Within r2SCAN+rVV10, Li2Hf3Te7 (R3) is found to have a mass per unit volume of 6.90 g cm⁻³, a formation energy ΔEcp relative to the most competing phases of 35 meV per atom and a cohesive energy of the solid of 4.40 eV atom⁻¹.
Hg2Mo3I7Br (P-1) was studied in r2SCAN+rVV10, where its mass per unit volume equals 6.31 g cm⁻³, its formation energy ΔEcp relative to the most competing phases equals 32 meV per atom and its cohesive energy of the solid equals 2.80 eV atom⁻¹.
Ir2BeSi (P21) was studied in DFT (r2SCAN), where its mass per unit volume equals 14.11 g cm⁻³, its formation energy ΔEcp relative to the most competing phases equals 145 meV per atom, its cohesive energy of the solid equals 6.28 eV atom⁻¹ and its DOS at EF equals 0.27 per eV per atom.
Within DFT (r2SCAN), Li2CdSiSe4 (Pna21) is found to have a mass per unit volume of 4.01 g cm⁻³, a formation energy ΔEcp relative to the most competing phases of -19 meV per atom and a cohesive energy of the solid of 3.35 eV atom⁻¹.
CsCl-type ScCu (non-spin-polarized) was studied in DFT (r2SCAN), where its mass per unit volume equals 5.32 g cm⁻³, its cohesive energy of the solid equals 4.23 eV atom⁻¹ and its DOS at EF equals 0.619 per eV per atom.
Within r2SCAN+U, AcFeGe2O7 (P3121) is found to have a mass per unit volume of 5.70 g cm⁻³ and a formation energy ΔEcp relative to the most competing phases of 63 meV per atom.
Th2Cr2C3 (C2/m) was studied in DFT (PBEsol), where its mass per unit volume equals 10.16 g cm⁻³ and its DOS at EF equals 0.69 per eV per atom.
In experiments on BeTe (F-43m), the density is 5.09 g/cm³ and the cohesive energy is 661 kJ/mol (heats of formation). BeTe (F-43m) was studied in DFT (r2SCAN), where its mass per unit volume equals 5.01 g cm⁻³, its formation energy ΔEcp relative to the most competing phases equals -465 meV per atom and its cohesive energy of the solid equals 3.50 eV atom⁻¹.